Relaxed structures from a DFT study of CH2CH2OH adsorbed on Rh(111) precovered with 1.3 hfac per nm²

They can include metastable forms and reference structures, such as a clean host or a free molecule. Learned potentials proposed many of the starting structures, and made any amorphous part.

A slab (C12F12H7O5Rh100), relaxed in rev-vdW-DF2 with the first 50 atoms held:
136
Lattice="13.4753 0 0 -6.7377 11.67 0 0 0 25" pbc="T T F"
Rh 0 1.556 6
Rh 2.695 1.556 6
Rh 5.39 1.556 6
Rh 8.085 1.556 6
Rh 10.78 1.556 6
Rh -1.347 3.89 6
Rh 1.348 3.89 6
Rh 4.043 3.89 6
Rh 6.738 3.89 6
Rh 9.433 3.89 6
Rh -2.695 6.224 6
Rh 0 6.224 6
Rh 2.695 6.224 6
Rh 5.39 6.224 6
Rh 8.085 6.224 6
Rh -4.043 8.558 6
Rh -1.347 8.558 6
Rh 1.348 8.558 6
Rh 4.043 8.558 6
Rh 6.738 8.558 6
Rh -5.39 10.892 6
Rh -2.695 10.892 6
Rh 0 10.892 6
Rh 2.695 10.892 6
Rh 5.39 10.892 6
Rh 1.348 0.778 8.2
Rh 4.043 0.778 8.2
Rh 6.738 0.778 8.2
Rh 9.433 0.778 8.2
Rh 12.128 0.778 8.2
Rh 0 3.112 8.2
Rh 2.695 3.112 8.2
Rh 5.39 3.112 8.2
Rh 8.085 3.112 8.2
Rh 10.78 3.112 8.2
Rh -1.347 5.446 8.2
Rh 1.348 5.446 8.2
Rh 4.043 5.446 8.2
Rh 6.738 5.446 8.2
Rh 9.433 5.446 8.2
Rh -2.695 7.78 8.2
Rh 0 7.78 8.2
Rh 2.695 7.78 8.2
Rh 5.39 7.78 8.2
Rh 8.085 7.78 8.2
Rh -4.043 10.114 8.2
Rh -1.347 10.114 8.2
Rh 1.348 10.114 8.2
Rh 4.043 10.114 8.2
Rh 6.738 10.114 8.2
Rh 0.005 4.669 10.347
Rh 4.052 11.665 10.347
Rh 2.687 0.003 10.37
Rh -1.342 2.327 10.351
Rh 1.349 2.325 10.36
Rh 4.014 2.321 10.395
Rh 6.732 2.339 10.353
Rh 9.436 2.341 10.357
Rh -2.668 4.658 10.391
Rh 2.68 4.669 10.413
Rh 5.381 4.664 10.354
Rh 8.09 4.678 10.369
Rh -1.346 7.008 10.351
Rh 1.352 7.01 10.37
Rh 4.025 6.989 10.374
Rh 6.745 6.998 10.364
Rh 9.427 7.004 10.373
Rh -5.386 9.344 10.39
Rh -2.701 9.337 10.373
Rh 0.024 9.325 10.387
Rh 2.696 9.329 10.362
Rh 5.392 9.324 10.356
Rh 6.729 11.643 10.407
Rh -1.343 11.667 10.355
Rh 1.368 11.661 10.382
Rh -0.041 1.547 12.547
Rh 5.403 1.575 12.528
Rh 8.064 1.589 12.523
Rh 10.754 1.608 12.51
Rh 4.054 3.886 12.529
Rh 6.74 3.899 12.529
Rh 9.434 3.905 12.521
Rh 1.342 3.951 12.537
Rh -2.695 6.231 12.507
Rh 5.399 6.216 12.518
Rh -0.032 6.267 12.505
Rh 6.73 8.545 12.503
Rh -1.343 8.578 12.514
Rh -2.656 10.907 12.504
Rh 0.009 10.916 12.517
Rh 2.688 10.981 12.547
Rh -1.327 3.911 12.6
Rh 2.71 6.235 12.591
Rh 4.076 8.541 12.558
Rh -4.024 8.565 12.565
Rh -5.413 10.896 12.572
Rh 5.346 10.901 12.587
Rh 8.083 6.231 12.659
Rh 2.684 1.554 12.768
Rh 1.36 8.585 12.753
O 0.098 3.608 14.244
O 3.924 10.632 14.249
C 0.291 2.242 14.471
C 3.724 9.267 14.469
O 2.338 6.523 14.574
O -5.074 11.15 14.588
C 1.745 1.94 14.679
C 8.054 6.485 14.746
O -4.031 8.56 14.705
C 2.267 8.975 14.673
C 2.322 0.627 14.765
C 1.692 7.662 14.761
H 7.082 6.936 14.998
H -4.606 9.296 15.029
H 2.302 2.747 15.17
H 8.076 5.46 15.152
H -3.32 6.729 15.237
H 1.713 9.782 15.168
F 11.527 2.099 15.338
F -0.286 6.426 15.323
C 9.199 7.271 15.341
F -2.427 11.078 15.327
F 5.942 9.204 15.393
C -0.649 1.784 15.597
C 4.655 8.802 15.599
C 3.535 0.466 15.69
F 4.326 1.559 15.739
C 0.466 7.501 15.674
F -0.347 8.586 15.677
F 12.889 0.463 15.831
F 4.672 7.462 15.755
H 9.032 7.472 16.416
F -0.318 2.42 16.754
F 4.263 9.342 16.78
F 0.877 7.3 16.948
F 3.103 0.216 16.951

A slab (C12F12H7O5Rh100), relaxed in rev-vdW-DF2 with the first 50 atoms held:
136
Lattice="13.4753 0 0 -6.7377 11.67 0 0 0 25" pbc="T T F"
Rh 0 1.556 6
Rh 2.695 1.556 6
Rh 5.39 1.556 6
Rh 8.085 1.556 6
Rh 10.78 1.556 6
Rh -1.347 3.89 6
Rh 1.348 3.89 6
Rh 4.043 3.89 6
Rh 6.738 3.89 6
Rh 9.433 3.89 6
Rh -2.695 6.224 6
Rh 0 6.224 6
Rh 2.695 6.224 6
Rh 5.39 6.224 6
Rh 8.085 6.224 6
Rh -4.043 8.558 6
Rh -1.347 8.558 6
Rh 1.348 8.558 6
Rh 4.043 8.558 6
Rh 6.738 8.558 6
Rh -5.39 10.892 6
Rh -2.695 10.892 6
Rh 0 10.892 6
Rh 2.695 10.892 6
Rh 5.39 10.892 6
Rh 1.348 0.778 8.2
Rh 4.043 0.778 8.2
Rh 6.738 0.778 8.2
Rh 9.433 0.778 8.2
Rh 12.128 0.778 8.2
Rh 0 3.112 8.2
Rh 2.695 3.112 8.2
Rh 5.39 3.112 8.2
Rh 8.085 3.112 8.2
Rh 10.78 3.112 8.2
Rh -1.347 5.446 8.2
Rh 1.348 5.446 8.2
Rh 4.043 5.446 8.2
Rh 6.738 5.446 8.2
Rh 9.433 5.446 8.2
Rh -2.695 7.78 8.2
Rh 0 7.78 8.2
Rh 2.695 7.78 8.2
Rh 5.39 7.78 8.2
Rh 8.085 7.78 8.2
Rh -4.043 10.114 8.2
Rh -1.347 10.114 8.2
Rh 1.348 10.114 8.2
Rh 4.043 10.114 8.2
Rh 6.738 10.114 8.2
Rh 1.35 2.329 10.343
Rh -0.007 4.669 10.35
Rh 2.698 4.67 10.346
Rh -2.699 9.332 10.34
Rh 5.395 0.001 10.381
Rh -1.334 2.318 10.388
Rh 4.023 2.315 10.415
Rh 6.728 2.332 10.365
Rh 9.435 2.338 10.385
Rh 5.396 4.671 10.35
Rh 8.086 4.672 10.37
Rh 10.76 4.655 10.369
Rh -1.352 6.998 10.352
Rh 1.342 7.012 10.355
Rh 4.055 7.01 10.355
Rh 6.762 7.001 10.424
Rh 9.43 6.995 10.363
Rh -0.029 9.329 10.401
Rh 2.692 9.34 10.352
Rh 5.401 9.338 10.376
Rh 8.078 9.311 10.401
Rh -4.044 11.662 10.354
Rh 1.344 11.666 10.364
Rh 4.061 11.654 10.392
Rh 6.738 11.658 10.362
Rh 8.092 1.552 12.51
Rh 10.786 1.558 12.521
Rh -1.341 3.911 12.517
Rh 1.355 3.949 12.508
Rh 4.032 3.921 12.519
Rh 6.709 3.894 12.51
Rh 0.024 6.23 12.515
Rh 2.7 6.238 12.52
Rh 5.367 6.218 12.526
Rh -4.027 8.625 12.536
Rh 1.336 8.563 12.517
Rh 4.007 8.552 12.514
Rh -2.685 10.919 12.495
Rh 2.689 10.894 12.523
Rh 0.001 1.646 12.55
Rh 2.657 1.581 12.59
Rh 5.38 1.566 12.584
Rh 9.439 3.881 12.588
Rh -2.653 6.207 12.552
Rh -1.37 8.562 12.585
Rh 6.735 8.565 12.577
Rh -5.368 10.896 12.559
Rh 0.016 10.906 12.643
Rh 8.103 6.215 12.747
Rh 5.393 10.913 12.761
O 1.248 1.304 14.259
O -2.789 8.295 14.253
C -2.996 6.93 14.467
C -5.706 11.607 14.478
O 9.126 4.18 14.577
O 6.413 8.874 14.567
C 9.023 6.632 14.662
C -0.071 10.967 14.737
C 6.308 11.322 14.672
O 5.474 1.476 14.769
C 8.465 5.312 14.76
C 5.743 10.002 14.751
H -0.939 10.358 15.045
H 4.636 1.075 15.079
H 7.487 1.294 15.059
H 8.446 7.44 15.132
H 0.844 10.474 15.106
H 12.488 0.456 15.169
C 6.59 0.695 15.3
F 6.521 4.039 15.336
F 3.796 8.729 15.337
F -0.785 6.893 15.401
F -3.471 11.377 15.379
C -2.057 6.45 15.588
C -4.811 11.15 15.637
F -2.009 5.111 15.71
C 7.251 5.133 15.683
F 6.42 6.194 15.697
C 4.532 9.817 15.676
F 3.697 10.888 15.69
F -4.927 9.851 15.936
H 6.473 0.685 16.4
F 1.644 0.188 16.758
F -2.474 6.953 16.782
F 4.962 9.627 16.945
F 7.682 4.93 16.953

A slab (C12F12H7O5Rh100), relaxed in rev-vdW-DF2 with the first 50 atoms held:
136
Lattice="13.4753 0 0 -6.7377 11.67 0 0 0 25" pbc="T T F"
Rh 0 1.556 6
Rh 2.695 1.556 6
Rh 5.39 1.556 6
Rh 8.085 1.556 6
Rh 10.78 1.556 6
Rh -1.347 3.89 6
Rh 1.348 3.89 6
Rh 4.043 3.89 6
Rh 6.738 3.89 6
Rh 9.433 3.89 6
Rh -2.695 6.224 6
Rh 0 6.224 6
Rh 2.695 6.224 6
Rh 5.39 6.224 6
Rh 8.085 6.224 6
Rh -4.043 8.558 6
Rh -1.347 8.558 6
Rh 1.348 8.558 6
Rh 4.043 8.558 6
Rh 6.738 8.558 6
Rh -5.39 10.892 6
Rh -2.695 10.892 6
Rh 0 10.892 6
Rh 2.695 10.892 6
Rh 5.39 10.892 6
Rh 1.348 0.778 8.2
Rh 4.043 0.778 8.2
Rh 6.738 0.778 8.2
Rh 9.433 0.778 8.2
Rh 12.128 0.778 8.2
Rh 0 3.112 8.2
Rh 2.695 3.112 8.2
Rh 5.39 3.112 8.2
Rh 8.085 3.112 8.2
Rh 10.78 3.112 8.2
Rh -1.347 5.446 8.2
Rh 1.348 5.446 8.2
Rh 4.043 5.446 8.2
Rh 6.738 5.446 8.2
Rh 9.433 5.446 8.2
Rh -2.695 7.78 8.2
Rh 0 7.78 8.2
Rh 2.695 7.78 8.2
Rh 5.39 7.78 8.2
Rh 8.085 7.78 8.2
Rh -4.043 10.114 8.2
Rh -1.347 10.114 8.2
Rh 1.348 10.114 8.2
Rh 4.043 10.114 8.2
Rh 6.738 10.114 8.2
Rh -1.339 2.329 10.35
Rh 0.006 4.667 10.345
Rh 4.042 7 10.349
Rh 4.049 11.667 10.345
Rh 2.698 0.002 10.372
Rh 1.352 2.32 10.359
Rh 4.023 2.31 10.396
Rh 6.735 2.337 10.355
Rh 9.437 2.341 10.357
Rh -2.666 4.658 10.39
Rh 2.681 4.657 10.391
Rh 5.383 4.663 10.354
Rh 8.092 4.679 10.369
Rh -1.345 7.007 10.353
Rh 1.351 7.018 10.371
Rh 6.75 7 10.366
Rh 9.429 7.003 10.375
Rh -5.387 9.344 10.389
Rh -2.699 9.336 10.377
Rh 0.014 9.331 10.374
Rh 2.695 9.334 10.358
Rh 5.388 9.326 10.368
Rh 6.735 11.645 10.404
Rh -1.318 11.656 10.394
Rh 1.359 11.656 10.393
Rh -0.033 1.554 12.549
Rh 5.408 1.582 12.529
Rh 8.076 1.609 12.521
Rh 10.767 1.615 12.509
Rh 4.052 3.895 12.532
Rh 6.736 3.907 12.528
Rh 9.438 3.911 12.523
Rh 1.352 3.961 12.544
Rh -2.689 6.226 12.51
Rh 2.713 6.218 12.509
Rh 5.386 6.22 12.517
Rh -0.005 6.26 12.514
Rh 6.723 8.546 12.503
Rh -1.357 8.553 12.509
Rh -2.655 10.906 12.506
Rh 2.717 10.99 12.517
Rh -1.32 3.917 12.6
Rh 4.064 8.538 12.595
Rh -4.036 8.565 12.562
Rh -5.407 10.9 12.572
Rh 0.044 10.908 12.618
Rh 5.353 10.915 12.576
Rh 8.083 6.231 12.656
Rh 1.358 8.53 12.687
Rh 2.685 1.562 12.769
O 0.097 3.624 14.25
O 3.818 10.653 14.289
C 0.286 2.255 14.47
C 3.697 9.309 14.517
C 2.363 8.684 14.64
O 0.716 10.552 14.552
O -5.072 11.162 14.588
C 1.739 1.952 14.678
C 8.031 6.487 14.743
O -4.073 8.569 14.695
C 1.036 9.271 14.692
C 2.318 0.642 14.766
H 7.052 6.928 14.985
H -4.63 9.316 15.024
H 2.418 7.695 15.105
H 2.296 2.758 15.17
H 8.058 5.462 15.151
F -1.245 8.678 15.212
F 11.524 2.119 15.341
H -3.352 6.751 15.254
C 9.163 7.287 15.344
F -2.421 11.12 15.321
F 5.947 9.253 15.379
C -0.655 1.794 15.594
F 0.275 7.168 15.64
C 0.05 8.507 15.597
C 4.67 8.855 15.616
C 3.531 0.491 15.692
F 4.307 1.596 15.749
F 12.877 0.471 15.816
F 4.686 7.503 15.762
H 8.982 7.497 16.414
F -0.318 2.418 16.756
F 4.31 9.381 16.81
F 0.145 8.973 16.862
F 3.1 0.228 16.952

A slab (C12F12H7O5Rh100), relaxed in rev-vdW-DF2 with the first 50 atoms held:
136
Lattice="13.4753 0 0 -6.7377 11.67 0 0 0 25" pbc="T T F"
Rh 0 1.556 6
Rh 2.695 1.556 6
Rh 5.39 1.556 6
Rh 8.085 1.556 6
Rh 10.78 1.556 6
Rh -1.347 3.89 6
Rh 1.348 3.89 6
Rh 4.043 3.89 6
Rh 6.738 3.89 6
Rh 9.433 3.89 6
Rh -2.695 6.224 6
Rh 0 6.224 6
Rh 2.695 6.224 6
Rh 5.39 6.224 6
Rh 8.085 6.224 6
Rh -4.043 8.558 6
Rh -1.347 8.558 6
Rh 1.348 8.558 6
Rh 4.043 8.558 6
Rh 6.738 8.558 6
Rh -5.39 10.892 6
Rh -2.695 10.892 6
Rh 0 10.892 6
Rh 2.695 10.892 6
Rh 5.39 10.892 6
Rh 1.348 0.778 8.2
Rh 4.043 0.778 8.2
Rh 6.738 0.778 8.2
Rh 9.433 0.778 8.2
Rh 12.128 0.778 8.2
Rh 0 3.112 8.2
Rh 2.695 3.112 8.2
Rh 5.39 3.112 8.2
Rh 8.085 3.112 8.2
Rh 10.78 3.112 8.2
Rh -1.347 5.446 8.2
Rh 1.348 5.446 8.2
Rh 4.043 5.446 8.2
Rh 6.738 5.446 8.2
Rh 9.433 5.446 8.2
Rh -2.695 7.78 8.2
Rh 0 7.78 8.2
Rh 2.695 7.78 8.2
Rh 5.39 7.78 8.2
Rh 8.085 7.78 8.2
Rh -4.043 10.114 8.2
Rh -1.347 10.114 8.2
Rh 1.348 10.114 8.2
Rh 4.043 10.114 8.2
Rh 6.738 10.114 8.2
Rh 5.392 4.666 10.346
Rh 10.772 4.671 10.345
Rh 4.044 11.667 10.347
Rh 2.694 0.003 10.371
Rh -1.338 2.336 10.35
Rh 1.373 2.316 10.39
Rh 4.041 2.328 10.361
Rh 6.735 2.329 10.351
Rh 9.426 2.339 10.354
Rh 0.015 4.667 10.355
Rh 2.711 4.668 10.416
Rh 8.057 4.663 10.407
Rh -1.349 7.009 10.352
Rh 1.353 7.006 10.37
Rh 4.027 6.994 10.374
Rh 6.742 6.996 10.36
Rh 9.423 7.003 10.371
Rh -5.379 9.333 10.372
Rh -2.698 9.348 10.404
Rh 0.019 9.321 10.389
Rh 2.694 9.329 10.361
Rh 5.391 9.327 10.353
Rh -1.357 11.652 10.375
Rh 1.36 11.654 10.386
Rh 6.714 11.655 10.396
Rh 5.428 1.542 12.547
Rh -0.011 1.578 12.529
Rh 8.103 1.578 12.514
Rh 10.793 1.619 12.514
Rh -1.351 3.901 12.516
Rh 1.334 3.886 12.521
Rh 9.428 3.9 12.519
Rh 4.055 3.96 12.547
Rh -2.689 6.209 12.502
Rh -0.032 6.215 12.514
Rh 5.402 6.268 12.505
Rh -1.337 8.552 12.517
Rh 6.746 8.57 12.504
Rh -5.434 10.901 12.51
Rh 0.015 10.904 12.52
Rh 2.696 10.978 12.55
Rh 6.718 3.904 12.597
Rh 2.681 6.239 12.585
Rh 8.086 6.24 12.641
Rh -4.034 8.56 12.582
Rh 4.072 8.551 12.551
Rh -2.688 10.898 12.585
Rh 5.358 10.915 12.603
Rh 2.707 1.569 12.762
Rh 1.353 8.576 12.756
O 5.312 3.62 14.257
O 3.938 10.621 14.255
C 5.105 2.254 14.464
C 3.723 9.255 14.467
O 2.331 6.521 14.576
O -3.034 11.186 14.58
C 3.646 1.972 14.668
C 8.088 6.387 14.734
O -3.921 8.402 14.741
C 2.264 8.974 14.669
C 3.066 0.662 14.765
C 1.686 7.661 14.761
H 7.15 6.888 15.023
H 8.054 5.349 15.107
H -3.255 6.516 15.128
H 3.1 2.785 15.164
H -4.438 9.106 15.181
H 1.714 9.785 15.164
C 9.292 7.085 15.316
F 7.315 2.207 15.401
F -0.279 6.418 15.357
F 5.934 9.16 15.404
F -5.57 11.04 15.449
C 6.044 1.757 15.577
C 4.645 8.763 15.594
F 6.1 0.412 15.667
C 1.876 0.509 15.721
F 1.012 1.543 15.694
F 4.655 7.422 15.728
C 0.465 7.509 15.683
F -0.358 8.584 15.668
H 9.193 7.228 16.408
F 5.625 2.226 16.782
F 4.249 9.286 16.784
F 2.329 0.384 16.991
F 0.884 7.335 16.958
